hexagonal palladium monotelluride was studied in PBEsol (remark: doubtful), where its electronic mean free path at T = 300 K equals 5.576 nm. V (space group Im-3m) (-0.75% biaxial strain in the (110) plane) was studied in PBEsol, where its electronic mean free path at T = 300 K equals 1.616 nm.